Simulation summary

Formula & Symmetry & Case & Functional & Remark & Result & experimental value \\
\hline
SrNiRh & Imma & - & DFT (r2SCAN) & the magnetic order is undecided & net spin moment 0.00 μB per atom & - \\
cubic antiperovskite La$_{3}$AlN & - & - & r2SCAN+rVV10 & - & calculated density 5.79 g/cm3; energy above the lowest-energy combination of other phases -62 meV atom⁻¹; cohesive energy of the solid 5.15 eV/atom; DOS(E$_{F}$) 0.46 per eV per atom & - \\
Pr$_{3}$Pt$_{8}$Ga$_{3}$ & C2/m, No. 12 & - & r2SCAN with the coupling to phonons & - & γ (r2SCAN) 15.64 mJ/(mol K²) & - \\
ordered AlSb$_{0.125}$As$_{0.875}$ & F$\bar{4}$3m, No. 216 & - & r2SCAN, from the elastic constants & - & compressional wave speed in the polycrystal 5.85 km/s; v$_{t}$ (polycrystal) 3.37 km/s; Θ$_{D}$ (elastic) 385 K & - \\
La2Ni4AlSi3 & P-4m2 & (104) surface, no spin & DFT (r2SCAN) & - & E$_{surf}$ 1.50 J/m² & - \\
CsLuCdTe$_{3}$ & Cmcm, No. 63 & - & DFT (r2SCAN) & - & κ$_{L}$ along the highest-κ direction at 300 K (r2SCAN, BTE) 1.32 W/m-K; r2SCAN gain in phonon thermal conductivity at 300 K with all elements monoisotopic 0.57 % & - \\
Bi$_{4}$In$_{2}$Se$_{9}$ & P$\bar{3}$c1, No. 165 & - & strained cells' stresses (r2SCAN+rVV10) & - & longitudinal elastic constant c$_{l}$ (input to AMSET) 84 GPa & - \\
Ba$_{2}$ZnN$_{2}$ & I4/mmm, No. 139 & - & derived from AMSET without the carriers' screening of phonons (r2SCAN's bands fitted to HSE06's, with spin-orbit coupling), and from the phonons' Boltzmann equation (r2SCAN) & - & figure of merit zT at 600 K and optimal electron doping, with κ$_{l}$ scaled from its 300 K value 0.2267 & - \\
strontium digermanide (SrGe$_{2}$) & Pnma, No. 62 & - & DFT (r2SCAN) & - & calculated density 4.77 g/cm3; energy above the lowest-energy combination of other phases 17 meV atom⁻¹; cohesive energy of the solid 3.74 eV/atom & - \\
NaIn$_{2}$Ga (112) surface & P4/mmm, No. 123 & - & r2SCAN+rVV10 & - & E$_{surf}$ 0.55 J/m² & - \\
ordered Mg$_{0.25}$Hg$_{0.75}$Te & P$\bar{4}$3m, No. 215 & - & r2SCAN+rVV10 & - & calculated density 6.86 g/cm3; energy above the lowest-energy combination of other phases 13 meV atom⁻¹; cohesive energy of the solid 2.12 eV/atom & - \\
Ag$_{2}$InGaSe$_{4}$ & I$\bar{4}$, No. 82 & - & r2SCAN's bands fitted to HSE06's (with spin-orbit coupling) & - & input bandgap (HSE06+SOC) 1.12 eV & - \\
Zr5TaC6 & C2/m & - & DFT (r2SCAN) & - & plasma energy ħω_p (r2SCAN) 4.46 eV; r2SCAN resistivity of a square wire of width 8 nm at 300 K 41.8 μΩ cm; phonon-limited resistivity at 77 K from the Ziman formula (r2SCAN) 1.33 μΩ cm; τ$_{Drude}$ (300 K, r2SCAN) 14.0 fs; temperature coefficient of the phonon-limited resistivity at 300 K in r2SCAN 0.491 % per K; ρ$_{max}$/ρ$_{min}$ over crystal directions in r2SCAN 1.07 & - \\
GdPdSi3 & P2/m & - & r2SCAN+rVV10, with independent particles & - & film extinction coefficient at 193 nm 2.16; real part of the film's complex refractive index at 193 nm 1.53 & - \\
chalcopyrite zinc tin diarsenide & - & - & Meep, on r2SCAN+rVV10 with the gap of HSE06 & - & image contrast of the mask's dense lines 91.8 %; mask ΔBF between two pitches 10.0 nm & - \\
Sr$_{3}$Pd$_{2}$P$_{3}$ & P$\bar{6}$2m, No. 189 & - & r2SCAN, for the best-conducting or the mean polarisation & - & lowest plasmon energy for the most conductive or the average polarisation 1.87 eV & - \\
defect chalcopyrite mercury selenogallate & - & - & DD-r2SCANH with spin-orbit coupling & - & calculated VBM–CBM gap 1.98 eV & band gap = 1.95 eV (single crystal, photoelectric measurements) \\
CuInGeSe$_{4}$ & I$\bar{4}$, No. 82 & - & DFT (r2SCAN) & - & ΔH$_{f}$ -0.46 eV/atom & - \\
Nb$_{3}$Te$_{4}$S$_{2}$ & C2/m, No. 12 & - & r2SCAN+rVV10 & - & incompressibility 36 GPa & - \\
Zn$_{2}$Sn$_{2}$SbP$_{3}$ & C2, No. 5 & - & r2SCAN+rVV10 & - & cell volume per atom 24.3 Å^3/atom & - \\
NbVW$_{2}$ & Immm, No. 71 & - & Eliashberg theory (on r2SCAN's linear response, with PBEsol's spin-orbit correction) & - & electronic heat capacity coefficient calculated with r2SCAN, after any correction for spin-orbit interaction 11.01 mJ/(mol K²); anisotropic Eliashberg T$_{c}$ (r2SCAN, with any spin-orbit correction) 0.7 K; electron-phonon mass enhancement parameter λ at the r2SCAN level, after any spin-orbit coupling correction 0.43; r2SCAN superconducting transition temperature from isotropic Eliashberg theory including any spin-orbit correction 0.5 K; clean-limit λ$_{L}$ (r2SCAN, SOC-corrected where applicable) 35 nm; intrinsic coherence length ξ$_{0}$ (r²SCAN, SOC-corrected where applicable) 1026 nm & - \\
Sc$_{3}$Ni$_{2}$Ga$_{9}$ & Immm, No. 71 & - & DFT (r2SCAN) & - & shear elastic modulus 60 GPa; E 149 GPa & - \\
Sr2Si3O8 & P21/c & - & r2SCAN0 & - & ε$_{∞}$ 2.48; frequency of the softest optical mode at the Brillouin-zone center 43 cm⁻¹; highest Γ-point phonon frequency including LO–TO splitting 1204 cm⁻¹ & - \\
Hf$_{4}$Al$_{3}$ & P6/mmm, No. 191 & - & DFT (r2SCAN) & - & incompressibility 122 GPa & - \\